DFT results

Compound; Space group; Method; Remark; Result
Ba2RuAlO6; Fm-3m; HSE06; "not the ground state; without LO-TO splitting"; top zone-centre optical mode 751 cm^-1
Ag2HfSe3; #44; MACE-MPA-0 (machine-learned potential); -; heat of formation -0.58 eV/atom